Computed values

Compound, Space group, System, Functional, Remark, Surface energy per unit area [J/m²]
orthorhombic Cu3 Ti1 (100) surface, "Pmmn, #59", 4.3 Å film, EAM (force field), -, 1.54
tetragonal Hf4 In1 Sn1 (101) surface, "P4/mcc, #124", 8.6 Å film, GGA-PBEsol, -, 1.62
monoclinic Mo1 Nb6 (100) surface, "C2/m, #12", 10.2 Å film, PET-OMAD-S (machine-learned potential), -, 2.40
Y3Cu4Zn2, C2/m, "(010) surface, 6.4 Å film", vdW-DF3-opt2, doubtful: it includes the strain energy of another functional's geometry, 1.46
orthorhombic Co1 Ge2 Nd1 (001) surface, "Cmcm, #63", 4.1 Å film, SevenNet-l3i5 (machine-learned potential), -, 1.03
Ga6P5Sb, Cm, "(010) surface, 5.9 Å film", GGA-PBEsol, -, 0.93
tetragonal La1 Ni2 P1 Sn1 (100) surface, "P4/nmm, #129", 8.5 Å film, SevenNet-0 (machine-learned potential), -, 0.78
rhombohedral Co2 Ni3 Pt2 (11-20) surface, "R3m, #160", 6.5 Å film, GGA-PBEsol, -, 2.39